Computed values

crystal	system	functional	magnetisation integrated within the AlF2 group's atomic spheres at t = 78.32 fs [Bohr magnetons]	magnetisation integrated within the AlF2 group's atomic spheres at t = 100.63 fs [Bohr magnetons]
AlN (0001) bearing three F atoms for each four Al atoms of the top layer	recoil ejection of AlF2 from the surface, AlF2 (bridging ligands included) given a 18.94 eV kick normal to and out of the surface, 3 Al-N and 2 F-Al bonds to the surface, Al lying 1.69 Å below the top atom, 1.00 nm² lateral cell, 0 K, one MD run	r2SCAN molecular dynamics	0.15	0.35